Relaxed structures from a DFT study of Fe on Al's site at the Sb core of the 30° Shockley partial in AlSb (F-43m)

They can include metastable forms and reference structures, such as a clean host or a free molecule. Learned potentials proposed many of the starting structures, and made any amorphous part.

The defect in the dipole's cell (Al287FeSb288, charge -3, net moment 4 μB), relaxed in r2SCAN:
576
Lattice="23.3494 -21.4254 1.0394 22.1577 21.4254 -0.9375 0 0 17.4789" pbc="T T T"
Sb 13.608 10.242 -0.4
Al 16.148 11.125 -0.263
Al 31.298 11.159 -0.326
Sb 18.727 6.68 -0.215
Sb 26.312 6.674 -0.179
Al 21.254 7.562 -0.178
Al 28.826 7.565 -0.237
Sb 21.229 10.236 -0.19
Sb 28.794 10.234 -0.239
Al 23.754 11.126 -0.183
Sb 16.18 13.809 -0.234
Al 18.72 14.696 -0.154
Al 26.278 14.698 -0.174
Al 26.383 4.002 -0.12
Sb 23.758 13.797 -0.143
Sb 18.788 17.372 -0.06
Sb 26.307 17.361 -0.091
Al 16.555 0.443 0.023
Al 24.006 0.436 0.035
Al 21.329 18.281 -0.03
Sb 14.105 -0.487 0.06
Al 14.118 -3.16 0.273
Al 29.267 -3.117 0.252
Sb 31.91 -7.562 0.422
Sb 34.462 -3.908 0.416
Al 11.686 -6.834 0.495
Al 34.442 -6.615 0.523
Sb 11.687 -4.213 0.499
Sb 9.139 -7.618 0.651
Al 6.652 -3.121 0.762
Al 37.024 -3.065 0.911
Sb 6.749 -0.478 1.01
Al 4.311 0.439 1.048
Sb 44.876 -0.464 1.18
Al 42.388 0.446 1.24
Sb 4.639 3.112 1.342
Sb 37.19 -0.404 1.369
Al 7.236 3.936 1.504
Sb 7.245 6.648 1.519
Al 37.58 4.08 1.619
Sb 37.623 6.74 1.659
Al 9.787 7.533 1.707
Sb 12.427 3.05 1.833
Sb 35.071 3.261 1.811
Al 32.587 7.629 1.806
Sb 32.57 10.285 1.833
Al 12.34 11.168 1.76
Al 14.939 3.988 1.945
Sb 14.907 6.675 1.866
Sb 30.095 6.683 1.94
Sb 17.429 10.244 1.934
Al 30.157 4.009 2.004
Sb 22.527 6.674 2.015
Al 17.438 7.563 1.956
Al 25.047 7.564 2.007
Sb 25.017 10.235 1.997
Al 19.961 11.13 1.992
Al 27.536 11.132 1.954
Sb 19.98 13.807 2.033
Sb 27.533 13.797 1.992
Sb 10.355 -0.583 2.105
Sb 32.738 -0.451 2.119
Sb 20.076 3.115 2.062
Sb 27.652 3.11 2.069
Al 22.593 4.001 2.078
Al 22.51 14.703 2.052
Sb 22.567 17.377 2.145
Al 25.097 18.292 2.123
Sb 25.303 -0.457 2.218
Al 12.78 0.389 2.184
Al 20.243 0.444 2.227
Al 27.811 0.438 2.18
Sb 17.748 -0.451 2.26
Sb 20.4 -18.298 2.4
Al 22.927 -17.398 2.37
Sb 22.997 -14.719 2.448
Al 22.991 -6.689 2.448
Sb 22.928 -4.015 2.372
Al 17.868 -3.124 2.389
Al 25.448 -3.128 2.379
Al 17.977 -13.805 2.508
Al 25.532 -13.834 2.466
Sb 25.55 -11.151 2.488
Sb 17.98 -11.135 2.532
Al 28.084 -10.264 2.539
Al 20.497 -10.249 2.485
Sb 20.472 -7.576 2.463
Sb 28.072 -7.583 2.502
Al 15.42 -6.699 2.535
Sb 15.372 -4.03 2.471
Sb 30.562 -4.01 2.479
Al 33.089 -3.075 2.532
Al 30.605 -6.689 2.582
Al 10.393 -3.191 2.608
Al 35.053 0.721 2.618
Sb 33.165 -11.187 2.689
Al 12.941 -10.285 2.667
Sb 12.927 -7.632 2.694
Sb 35.714 -7.556 2.74
Al 7.883 -6.705 2.849
Sb 7.882 -4.057 2.918
Al 38.264 -6.702 2.98
Fe 8.199 0.432 3.024
Sb 38.323 -4.022 3.071
Al 40.888 -3.144 3.174
Sb 3.082 -0.455 3.243
Al 0.599 0.449 3.302
Sb 41.142 -0.474 3.407
Al 38.65 0.399 3.508
Sb 8.52 2.989 3.662
Sb 38.802 3.1 3.753
Al 11.029 3.91 3.938
Sb 11.084 6.622 3.914
Al 36.369 7.619 3.863
Al 33.868 4.185 4.006
Sb 33.83 6.823 3.997
Al 13.605 7.557 4.026
Sb 13.616 10.256 3.97
Al 31.312 11.16 4.038
Al 28.833 7.578 4.129
Sb 28.801 10.247 4.128
Al 16.152 11.14 4.108
Sb 16.176 13.825 4.14
Sb 16.254 3.113 4.168
Sb 31.425 3.111 4.176
Al 18.78 3.999 4.228
Al 26.383 4.002 4.247
Sb 18.724 6.677 4.156
Sb 26.32 6.676 4.189
Al 21.251 7.562 4.193
Sb 21.232 10.238 4.179
Al 23.758 11.133 4.186
Sb 23.772 13.807 4.224
Al 18.718 14.703 4.221
Al 26.295 14.715 4.191
Al 31.519 0.415 4.328
Sb 23.873 3.11 4.273
Sb 18.777 17.379 4.322
Sb 26.354 17.383 4.275
Al 21.318 18.284 4.344
Sb 21.532 -0.452 4.411
Sb 29.02 -0.459 4.41
Al 16.429 0.443 4.412
Al 24.033 0.439 4.393
Sb 24.174 -18.295 4.545
Al 21.652 -3.124 4.546
Sb 13.932 -0.468 4.469
Al 19.148 -17.402 4.602
Al 26.729 -17.413 4.567
Sb 26.792 -14.725 4.649
Al 21.739 -13.827 4.64
Sb 24.26 -7.583 4.643
Al 19.205 -6.687 4.648
Sb 19.145 -4.016 4.576
Sb 26.729 -4.023 4.588
Al 14.087 -3.134 4.645
Al 29.254 -3.122 4.629
Sb 19.218 -14.721 4.676
Al 29.338 -13.84 4.723
Sb 21.754 -11.148 4.667
Sb 29.361 -11.149 4.735
Al 24.28 -10.26 4.668
Al 16.72 -10.247 4.727
Sb 16.695 -7.58 4.71
Al 26.788 -6.698 4.673
Sb 14.214 -11.153 4.828
Sb 31.916 -7.559 4.791
Sb 11.591 -4.019 4.848
Sb 34.481 -3.906 4.78
Al 31.902 -10.259 4.85
Al 11.639 -6.69 4.86
Al 34.449 -6.614 4.89
Sb 9.136 -7.606 5.011
Al 6.707 -3.061 5.152
Sb 6.96 -0.401 5.199
Al 35.111 0.721 5.233
Al 37.065 -3.099 5.26
Al 4.466 0.435 5.397
Sb 44.824 -0.46 5.569
Al 42.329 0.446 5.644
Sb 37.422 -0.472 5.719
Sb 4.658 3.124 5.699
Al 7.235 4.012 5.75
Sb 7.247 6.699 5.884
Al 37.606 4.082 5.956
Sb 37.632 6.743 6.024
Sb 35.115 3.237 6.134
Al 9.799 7.542 6.063
Al 12.343 11.174 6.129
Sb 12.404 3.062 6.186
Sb 14.902 6.667 6.237
Al 32.581 7.641 6.208
Sb 32.567 10.296 6.215
Al 14.931 3.976 6.323
Al 30.147 4.015 6.341
Sb 30.089 6.689 6.308
Al 17.434 7.559 6.326
Sb 17.429 10.241 6.301
Al 27.536 11.129 6.325
Sb 20.078 3.115 6.43
Sb 27.644 3.111 6.438
Al 22.595 4 6.447
Sb 22.529 6.674 6.384
Al 25.048 7.563 6.373
Sb 25.017 10.235 6.366
Al 19.962 11.127 6.361
Sb 19.986 13.804 6.399
Sb 27.528 13.794 6.364
Al 22.516 14.704 6.417
Sb 32.957 -0.39 6.472
Sb 22.577 17.378 6.506
Al 25.107 18.295 6.473
Sb 17.752 -0.452 6.589
Sb 25.271 -0.461 6.606
Al 12.623 0.414 6.64
Al 20.247 0.444 6.574
Al 27.768 0.438 6.58
Al 22.919 -17.399 6.738
Sb 22.923 -4.017 6.746
Al 17.863 -3.123 6.747
Sb 20.388 -18.298 6.774
Sb 22.995 -14.718 6.818
Al 25.529 -13.828 6.83
Sb 20.469 -7.575 6.837
Al 22.988 -6.691 6.821
Sb 15.366 -4.028 6.824
Sb 30.588 -3.988 6.844
Al 25.441 -3.131 6.752
Al 17.983 -13.801 6.873
Sb 17.981 -11.132 6.904
Sb 25.552 -11.145 6.856
Al 28.087 -10.258 6.908
Al 20.498 -10.248 6.856
Sb 28.082 -7.574 6.872
Al 15.419 -6.696 6.896
Al 30.618 -6.673 6.949
Al 33.12 -3.041 6.889
Al 12.937 -10.273 7.013
Sb 12.92 -7.618 7.007
Sb 33.169 -11.18 7.06
Sb 35.712 -7.551 7.114
Al 10.385 -3.212 7.122
Al 7.88 -6.724 7.221
Sb 7.877 -4.074 7.301
Al 38.259 -6.695 7.362
Sb 38.306 -4.013 7.469
Sb 3.117 -0.448 7.549
Al 7.999 0.438 7.521
Al 40.868 -3.133 7.555
Sb 10.402 -0.625 7.593
Al 0.631 0.453 7.635
Sb 41.052 -0.456 7.823
Al 38.55 0.475 7.965
Sb 8.46 3.085 7.975
Sb 38.786 3.149 8.137
Al 36.366 7.618 8.226
Al 11.048 3.886 8.313
Al 33.867 4.062 8.348
Sb 11.065 6.604 8.284
Sb 13.61 10.244 8.338
Sb 33.855 6.731 8.353
Al 13.595 7.543 8.394
Al 31.299 11.162 8.41
Sb 16.267 3.106 8.537
Sb 31.39 3.137 8.534
Sb 18.727 6.681 8.525
Al 28.826 7.566 8.502
Sb 21.232 10.24 8.549
Sb 28.795 10.236 8.499
Al 16.15 11.128 8.476
Sb 16.182 13.811 8.506
Al 31.604 0.474 8.615
Sb 23.87 3.108 8.645
Al 18.784 4.004 8.596
Al 26.382 4.002 8.62
Sb 26.311 6.674 8.561
Al 21.254 7.564 8.562
Al 23.758 11.132 8.556
Sb 23.766 13.807 8.596
Al 18.723 14.698 8.585
Al 26.288 14.709 8.562
Sb 26.325 17.381 8.646
Sb 29.097 -0.449 8.743
Sb 18.791 17.374 8.679
Al 21.333 18.282 8.706
Sb 14.036 -0.467 8.803
Sb 21.494 -0.453 8.789
Al 16.507 0.436 8.772
Al 24 0.436 8.774
Sb 24.181 -18.292 8.908
Al 26.731 -17.4 8.913
Sb 19.129 -4.013 8.945
Al 21.64 -3.125 8.916
Al 19.149 -17.395 8.978
Sb 19.217 -14.716 9.047
Sb 26.791 -14.716 9.014
Al 21.74 -13.826 9.01
Sb 21.758 -11.147 9.036
Al 24.284 -10.258 9.038
Sb 24.267 -7.58 9.011
Al 19.193 -6.686 9.018
Al 26.794 -6.692 9.041
Sb 26.74 -4.015 8.954
Al 14.102 -3.141 9.012
Al 29.268 -3.117 8.992
Al 29.335 -13.831 9.094
Sb 29.359 -11.142 9.11
Al 16.71 -10.249 9.095
Sb 16.681 -7.58 9.08
Sb 14.196 -11.141 9.191
Al 31.901 -10.258 9.219
Sb 31.911 -7.559 9.163
Al 11.681 -6.804 9.236
Sb 11.666 -4.179 9.234
Sb 34.463 -3.907 9.156
Al 34.443 -6.613 9.263
Sb 9.14 -7.614 9.382
Al 6.682 -3.115 9.52
Al 37.024 -3.064 9.65
Sb 6.763 -0.435 9.732
Al 4.297 0.459 9.792
Sb 44.883 -0.462 9.914
Al 42.393 0.446 9.977
Sb 37.188 -0.404 10.107
Sb 4.617 3.131 10.072
Al 7.198 3.984 10.155
Sb 7.24 6.677 10.251
Al 37.58 4.08 10.357
Sb 37.623 6.741 10.394
Al 9.793 7.533 10.437
Sb 35.071 3.261 10.549
Al 32.588 7.627 10.543
Al 12.341 11.166 10.499
Sb 12.423 3.052 10.562
Sb 14.904 6.67 10.604
Sb 32.571 10.283 10.567
Al 14.944 3.983 10.686
Al 30.157 4.008 10.743
Sb 30.095 6.683 10.678
Al 17.436 7.56 10.696
Al 25.046 7.562 10.746
Sb 17.428 10.242 10.674
Sb 25.016 10.233 10.737
Al 19.961 11.129 10.732
Al 27.534 11.126 10.693
Sb 27.528 13.792 10.731
Sb 20.073 3.113 10.802
Sb 27.652 3.11 10.808
Al 22.592 3.999 10.818
Sb 22.526 6.673 10.755
Sb 19.98 13.806 10.772
Al 22.511 14.702 10.791
Sb 10.358 -0.653 10.901
Sb 32.738 -0.451 10.858
Al 27.811 0.438 10.918
Sb 22.566 17.377 10.884
Al 25.097 18.287 10.858
Sb 17.727 -0.451 11.002
Sb 25.303 -0.458 10.954
Al 12.743 0.404 10.972
Al 20.227 0.442 10.966
Sb 20.401 -18.298 11.139
Al 22.928 -17.397 11.105
Sb 22.928 -4.016 11.109
Al 17.861 -3.123 11.128
Al 25.447 -3.129 11.118
Sb 22.996 -14.718 11.187
Al 17.977 -13.805 11.245
Al 25.529 -13.831 11.201
Sb 25.549 -11.149 11.228
Al 20.497 -10.249 11.222
Sb 20.471 -7.576 11.199
Sb 28.071 -7.58 11.245
Al 22.991 -6.69 11.187
Sb 15.362 -4.024 11.206
Sb 30.563 -4.01 11.219
Sb 17.98 -11.135 11.268
Al 28.082 -10.26 11.282
Al 15.417 -6.694 11.274
Al 30.605 -6.689 11.323
Al 33.089 -3.075 11.271
Sb 33.165 -11.187 11.429
Al 12.94 -10.28 11.404
Sb 12.922 -7.624 11.43
Al 10.397 -3.227 11.4
Al 35.052 0.722 11.357
Sb 35.714 -7.558 11.48
Al 7.883 -6.737 11.588
Al 38.263 -6.703 11.719
Sb 7.89 -4.085 11.661
Sb 38.322 -4.022 11.81
Al 40.886 -3.145 11.911
Al 8.17 0.425 11.894
Sb 3.077 -0.456 11.98
Al 0.59 0.451 12.043
Sb 41.14 -0.474 12.142
Al 38.647 0.399 12.245
Sb 8.484 3.079 12.352
Sb 38.801 3.1 12.492
Al 36.369 7.616 12.599
Al 11.066 3.891 12.684
Al 33.868 4.185 12.745
Sb 11.069 6.606 12.656
Sb 33.829 6.822 12.736
Sb 13.609 10.243 12.71
Al 13.6 7.541 12.766
Al 16.146 11.132 12.847
Al 31.314 11.145 12.776
Sb 16.253 3.104 12.91
Sb 31.425 3.111 12.915
Sb 18.721 6.673 12.896
Sb 26.319 6.674 12.928
Al 21.249 7.56 12.933
Al 28.833 7.574 12.868
Sb 21.23 10.236 12.918
Sb 28.8 10.242 12.867
Al 23.756 11.13 12.926
Sb 16.172 13.818 12.879
Al 26.293 14.704 12.934
Sb 23.873 3.109 13.011
Al 18.779 3.995 12.968
Al 26.383 4.001 12.986
Sb 23.768 13.804 12.965
Al 18.713 14.698 12.96
Sb 26.337 17.377 13.019
Sb 21.535 -0.454 13.142
Sb 29.02 -0.458 13.148
Al 24.035 0.438 13.128
Al 31.519 0.415 13.067
Sb 18.771 17.375 13.06
Al 21.311 18.281 13.082
Sb 13.912 -0.472 13.244
Al 16.419 0.433 13.167
Sb 24.169 -18.293 13.286
Al 19.148 -17.402 13.341
Al 26.718 -17.402 13.306
Sb 19.145 -4.019 13.311
Sb 26.729 -4.022 13.327
Al 21.653 -3.126 13.283
Sb 19.217 -14.721 13.414
Sb 26.786 -14.719 13.39
Al 21.738 -13.827 13.379
Sb 21.753 -11.148 13.406
Al 24.28 -10.261 13.409
Sb 16.696 -7.583 13.445
Sb 24.26 -7.583 13.382
Al 19.206 -6.689 13.385
Al 26.787 -6.697 13.414
Al 14.09 -3.14 13.392
Al 29.254 -3.121 13.369
Al 29.332 -13.841 13.467
Sb 29.36 -11.15 13.478
Al 16.721 -10.25 13.463
Sb 31.915 -7.561 13.531
Sb 34.48 -3.908 13.52
Sb 14.215 -11.156 13.561
Al 31.902 -10.262 13.591
Al 11.646 -6.711 13.615
Al 34.449 -6.616 13.63
Sb 11.602 -4.043 13.625
Sb 9.14 -7.623 13.751
Al 6.709 -3.15 13.891
Al 37.064 -3.1 13.999
Al 35.11 0.721 13.972
Sb 6.895 -0.475 14.06
Al 4.4 0.442 14.156
Sb 44.811 -0.462 14.305
Al 42.319 0.447 14.38
Sb 4.635 3.121 14.444
Sb 37.421 -0.472 14.457
Al 7.208 3.981 14.542
Sb 7.246 6.673 14.619
Al 37.606 4.082 14.695
Sb 37.631 6.742 14.762
Al 9.796 7.53 14.812
Sb 12.394 3.035 14.947
Sb 35.114 3.237 14.873
Al 32.581 7.637 14.949
Al 12.339 11.167 14.87
Sb 14.894 6.655 14.979
Sb 30.089 6.687 15.048
Sb 17.423 10.234 15.041
Sb 32.568 10.291 14.957
Al 14.929 3.963 15.062
Al 30.147 4.014 15.081
Sb 22.529 6.673 15.123
Al 17.428 7.551 15.066
Al 25.048 7.56 15.112
Sb 25.015 10.231 15.106
Al 19.957 11.122 15.1
Al 27.534 11.122 15.064
Sb 19.98 13.799 15.138
Sb 27.525 13.786 15.106
Sb 32.956 -0.391 15.211
Sb 20.081 3.114 15.169
Sb 27.644 3.111 15.178
Al 22.597 3.999 15.186
Al 22.51 14.698 15.158
Sb 22.564 17.371 15.244
Al 25.092 18.286 15.223
Sb 17.776 -0.458 15.321
Sb 25.272 -0.46 15.344
Al 20.265 0.443 15.308
Al 27.769 0.438 15.318
Sb 20.385 -18.298 15.514
Al 22.917 -17.398 15.483
Sb 22.924 -4.018 15.484
Al 17.873 -3.129 15.487
Al 25.441 -3.13 15.491
Al 12.626 0.389 15.451
Sb 22.992 -14.718 15.558
Al 17.982 -13.802 15.613
Al 25.527 -13.829 15.577
Sb 17.98 -11.133 15.642
Sb 25.551 -11.146 15.597
Al 20.498 -10.249 15.596
Sb 20.47 -7.576 15.575
Sb 28.082 -7.576 15.612
Al 15.426 -6.707 15.634
Al 22.988 -6.691 15.56
Sb 15.378 -4.039 15.562
Sb 30.587 -3.989 15.583
Al 33.119 -3.041 15.628
Al 28.087 -10.261 15.652
Al 30.617 -6.674 15.689
Sb 33.165 -11.19 15.8
Al 12.942 -10.292 15.753
Sb 12.931 -7.641 15.752
Sb 35.709 -7.557 15.853
Al 10.386 -3.245 15.896
Al 7.884 -6.753 15.959
Al 38.256 -6.699 16.101
Sb 7.879 -4.108 16.051
Sb 38.303 -4.016 16.208
Al 40.865 -3.135 16.295
Sb 3.083 -0.459 16.303
Al 8.005 0.42 16.347
Al 0.606 0.453 16.373
Sb 10.401 -0.663 16.506
Sb 41.049 -0.457 16.563
Al 38.548 0.475 16.704
Sb 8.457 3.069 16.744
Sb 38.784 3.149 16.877
Sb 11.061 6.601 17.032
Al 36.368 7.612 16.967
Al 11.048 3.883 17.074
Al 33.866 4.061 17.089
Sb 33.854 6.73 17.095
Al 13.592 7.54 17.137
Sb 16.269 3.107 17.278
Sb 31.389 3.137 17.274
Al 18.787 4.004 17.334
Al 31.603 0.474 17.355
Sb 23.872 3.108 17.384
Sb 21.503 -0.453 17.527
Sb 29.095 -0.449 17.483
Sb 24.179 -18.294 17.65
Al 19.147 -17.395 17.719
Al 26.732 -17.41 17.686
Sb 19.135 -4.016 17.686
Sb 26.739 -4.015 17.693
Al 21.644 -3.125 17.656
Sb 19.216 -14.716 17.787
Sb 26.791 -14.724 17.756
Al 29.34 -13.854 17.847
Al 21.739 -13.825 17.752
Sb 29.362 -11.159 17.847
Sb 21.757 -11.146 17.777
Al 16.712 -10.253 17.836
Al 24.283 -10.258 17.779
Sb 16.685 -7.584 17.821
Sb 24.266 -7.58 17.751
Al 19.197 -6.689 17.758
Al 26.794 -6.692 17.78
Sb 14.199 -11.149 17.935
Al 31.899 -10.262 17.96
